Formula & Theory & Transition-state Ta–N bond length for the bond being broken [Å] & ν‡ (magnitude of the imaginary frequency, fixed slab) [1/cm] & q$_{Bader}$(ads) at the TS [e] & ZPE correction to E$_{a}$,fwd [eV] \\
\hline
the reaction Ta(NH2)F2* → TaF2* + NH2* on N-terminated ε-TaN(10-11) & rev-vdW-DF2 & 3.06 & 116 & -0.04 & -0.02 \\